Simulation summary

[PET-MAD (a learned potential)] Ru (11-23) grain boundary with substitutional S at the tight site: segregation energy per defect = -1.76 eV, excess volume = 0.633 Å
[HSE06 hybrid DFT] O–Si⁴⁺–O hop of B around site 63 (∠Si–O–Si = 127° and 147°) in a-SiO2 with one VO: formation energy relative to the atom in crystalline Si = 3.72 eV, energy change in the hop = -1.62 eV, migration barrier = 0.817 eV
[r²SCAN (our DFT code, relaxing)] Σ = 5 (210) boundary in cobalt containing sulfur in interstitial void 1: segregation energy per defect = -1.98 eV, boundary energy = -0.827 J/m², excess volume = 0.772 Å, specific resistance = 1.345 fΩ m²
[PET-MAD (a learned potential)] (10-13) grain boundary in Ru with O at interstitial site 1, in a 3-fold supercell: segregation energy per defect = -0.736 eV, excess volume = 0.181 Å
[r²SCAN (our DFT code, on VASP's structure)] substitutional arsenic impurity at the a-Ti0.50(Si,Ge)0.50-on-Si0.5Ge0.5 contact (sample 15, atomic plane 1, Si site 1, first shell of 3 Ge and 1 Si): segregation energy from the bulk = -0.864 eV, shift of the electron barrier = -0.407 eV
[PET-MAD (a learned potential, unrelaxed)] substitutional antimony impurity at the a-Ti0.50(Si,Ge)0.50-on-Si0.5Ge0.5 contact (sample 2, atomic plane 5, Si site 2, first shell of 2 Ge and 2 Si): segregation energy from the bulk = -0.00047 eV
[r2SCAN meta-GGA] S-on-Si substitution with 2 Ti, 2 Ge and 1 Si neighbours at the a-Ti0.50(Si,Ge)0.50-on-Si0.5Ge0.5 contact (layer 1, site 1, sample 10): volume added by the dopant = -2.46 Å³, energy left once the dopant is taken out = -0.0014 eV, volume change left once the dopant is taken out, in size = 0.27 Å³
[the mean of r²SCAN and BEEF-vdW] oxygen on Nb(110): O adsorption energy at 1/4 ML = -4.78 eV, O adsorption energy from 1/4 to 1/2 ML = -4.58 eV, O adsorption energy from 1/2 to 1 ML = -3.86 eV, change in work function at 1/4 ML = -0.08 eV, upright O vibration at 1/4 ML = 465 cm⁻¹, energy of swapping the top two layers under oxygen = 0.00 eV/atom
[PET-MAD (a learned potential)] Σ5 twist (100) grain boundary in Cu, second form, with C in hole 1 and C in hole 3: segregation energy per defect = -0.533 eV, boundary energy = 0.521 J/m², excess volume = 0.619 Å
[PET-MAD (a learned potential, unrelaxed)] atom of tin inserted among 1 Ti and 8 Si neighbours in a void of the amorphous Ti0.50Si0.50 contact film on Si (sample no. 1, site no. 1): segregation energy from the bulk = 2.26 eV
[r²SCAN (our DFT code, relaxing)] Σ9(221) grain boundary in Cu with C in hole 1 and S for its roomy atom and its tight atom taken out: segregation energy per defect = -0.576 eV, boundary energy = 0.409 J/m², excess volume = 1.40 Å, specific resistance = 0.952 fΩ m²
[MP2 (PySCF)] insertion P(NH2) + H3Ge–NH2 → H3Ge–P(NH2)–NH2: binding energy of the complex = 64.18 kJ/mol, insertion barrier = -43.18 kJ/mol, reaction energy = -227.36 kJ/mol